Calculated properties

- B4K2O7 (P-1, #2): r2SCAN C11 80.1 GPa, C12 43.4 GPa, C13 26.5 GPa, C22 64.4 GPa, C23 14.7 GPa, C33 127 GPa
- LaIrGa2 (P21/m): r2SCAN C46 -3.8 GPa
- IrMg2Sc (Cmcm, #63): r2SCAN C11 124 GPa, C12 101 GPa, C13 58.1 GPa, C22 108 GPa, C23 55.7 GPa, C33 121 GPa
- Ni3Sn2Y (P-62m, #189): r2SCAN C11 163 GPa, C12 99.8 GPa, C13 84.5 GPa, C33 187 GPa, C44 45.8 GPa
- La2Sc2Ge2N (I4/mmm): r2SCAN C11 181 GPa, C12 59.8 GPa, C13 34.5 GPa, C33 145 GPa, C44 42.1 GPa, C66 92.7 GPa
- B2Fe5Nb2V (P4/mbm, #127): r2SCAN C11 414 GPa, C12 122 GPa, C13 108 GPa, C33 227 GPa, C44 154 GPa, C66 166 GPa
- RuSi (P21/c): r2SCAN C44 129 GPa, C55 90.6 GPa, C66 132 GPa, C15 5.6 GPa, C25 15.2 GPa, C35 -79.5 GPa
- L11 CuNi: r2SCAN C11 337 GPa, C12 135 GPa, C13 111 GPa, C33 353 GPa, C44 65.1 GPa, C14 -35.2 GPa
- KAl(NH2)4 (C2221): r2SCAN C11 21.2 GPa, C12 11.2 GPa, C13 13.8 GPa, C22 33.5 GPa, C23 6.7 GPa, C33 32.6 GPa
- C10H4Cl8N2Zn (P42nm, #102): r2SCAN+rVV10 C11 18.1 GPa, C12 7.9 GPa, C13 13.8 GPa, C33 20.9 GPa, C44 12.3 GPa, C66 7.9 GPa
- Sr2SnSe3 (Immm): r2SCAN+rVV10 C44 17.4 GPa, C55 51.7 GPa, C66 17.8 GPa
- BaCo2Ga2 (Fddd, #70): r2SCAN C44 31.9 GPa, C55 29.3 GPa, C66 11.2 GPa
- La4N2S3 (C2/m, #12): r2SCAN+rVV10 C44 35.6 GPa, C55 17.9 GPa, C66 51.7 GPa, C15 -22.6 GPa, C25 -14.9 GPa, C35 -13.4 GPa
- CaMgSr (I4mm, #107): r2SCAN C11 29.1 GPa, C12 13.1 GPa, C13 15.7 GPa, C33 24.3 GPa, C44 17.0 GPa, C66 17.6 GPa
- C2H8Cl6CuNZr (P21/c, #14): r2SCAN+rVV10 C11 19.6 GPa, C12 13.0 GPa, C13 11.2 GPa, C22 21.3 GPa, C23 13.8 GPa, C33 40.4 GPa
- Ca5YGa6 (Immm): r2SCAN C44 46.1 GPa, C55 13.5 GPa, C66 42.2 GPa
- Y2CoC (Immm): r2SCAN+rVV10 C11 152 GPa, C12 33.3 GPa, C13 45.6 GPa, C22 232 GPa, C23 26.5 GPa, C33 85.6 GPa
- (NH4)2PdCl6 (P21/c): r2SCAN+rVV10 C11 36.8 GPa, C12 8.1 GPa, C13 14.7 GPa, C22 37.9 GPa, C23 14.8 GPa, C33 28.2 GPa
- MgThN2 (Pnma): r2SCAN C11 292 GPa, C12 68.5 GPa, C13 62.6 GPa, C22 324 GPa, C23 108 GPa, C33 327 GPa
- Ga2La2Zn (C2/m, #12): r2SCAN C44 52.1 GPa, C55 18.6 GPa, C66 36.0 GPa, C15 -8.0 GPa, C25 6.6 GPa, C35 5.1 GPa
- Y3Ni7Ga2 (R-3m): r2SCAN C11 216 GPa, C12 89.1 GPa, C13 87.4 GPa, C33 245 GPa, C44 58.8 GPa, C14 12.0 GPa
- Ba2GeIn2 (C2/m, #12): r2SCAN C46 -0.1 GPa
- Ba7Al4Si9 (Fmm2): r2SCAN C11 82.4 GPa, C12 23.8 GPa, C13 21.6 GPa, C22 97.2 GPa, C23 24.4 GPa, C33 98.1 GPa
- Ag3F6Sr (Cmmm, #65): r2SCAN (remark: elastically unstable) C44 12.0 GPa, C55 -6.5 GPa, C66 12.2 GPa
- C8H5LiO4 (P21/c, #14): r2SCAN+rVV10 C44 15.4 GPa, C55 13.3 GPa, C66 23.8 GPa, C15 12.4 GPa, C25 5.3 GPa, C35 6.2 GPa
- C10H20CdN10O10 (P-1, #2): r2SCAN+rVV10 C45 -0.6 GPa, C46 -1.2 GPa, C56 0.5 GPa
- C20H20Cu5N6O14 (P-1, #2): r2SCAN+rVV10 C11 74.7 GPa, C12 11.7 GPa, C13 16.9 GPa, C22 29.5 GPa, C23 16.5 GPa, C33 28.2 GPa
- C9H24Cl2N2O (P-1): r2SCAN+rVV10 C24 -0.7 GPa, C25 1.1 GPa, C26 -2.2 GPa, C34 0.4 GPa, C35 -1.3 GPa, C36 -1.1 GPa
- GeSb2Sr2 (P21/c, #14): r2SCAN+rVV10 C44 18.5 GPa, C55 22.3 GPa, C66 28.5 GPa, C15 0.4 GPa, C25 -6.3 GPa, C35 8.4 GPa
- CuIn4 (P4/mmm, #123): r2SCAN C11 89.9 GPa, C12 34.4 GPa, C13 32.0 GPa, C33 111 GPa, C44 7.4 GPa, C66 33.0 GPa
- Ni15O28 (P1, #1): r2SCAN+U C44 62.9 GPa, C55 81.1 GPa, C66 83.0 GPa, C14 -7.6 GPa, C15 17.4 GPa, C16 -86.0 GPa
- CaYAgTe3 (P21/m): r2SCAN+rVV10 C11 54.3 GPa, C12 23.7 GPa, C13 35.9 GPa, C22 88.9 GPa, C23 29.0 GPa, C33 56.6 GPa